Calculated properties

Calculations on Ti3Pt in Pm-3n with r2SCAN+rVV10 (remark: the magnetic order is undecided) yield a largest local moment of 0.41 μB, a magnetization of 0.09 T, a magnitude of the spin polarization at the Fermi level of 3 % and an energy of the lowest non-ferromagnetic order relative to the ferromagnetic state of -9 meV per magnetic atom.